First-principles data

At the r2SCAN+rVV10 level, (Sr, Ta) co-doped TiO2 in the α-PbO2 structure (1 Sr and 2 Ta on Ti sites per 16 f.u.) (lowest-energy configuration found, zero stress, space group P1) (remark: not checked against measurements; the α-PbO2-type cell is partly reconstructed; the α-PbO2-type cell's phonons weren't tested) shows a smallest unit-cell parameter of 4.617 angstrom, a second-largest lattice parameter of 4.971 angstrom, a longest lattice parameter of 5.533 angstrom, a volume per f.u. of 31.73 Å³ and a Δr_max from ideal atomic positions of 0.78 angstrom. According to r2SCAN+rVV10, anatase TiO2 with 2 Zn for Ti and 4 Sb for Ti in 12 formula units (lowest arrangement found, stress-free, space group Cc) (remark: not checked against measurements) has a smallest unit-cell parameter of 3.841 angstrom, a second-largest lattice parameter of 3.850 angstrom, a longest lattice parameter of 9.780 angstrom, a volume per f.u. of 36.16 Å³ and a Δr_max from ideal atomic positions of 0.13 angstrom.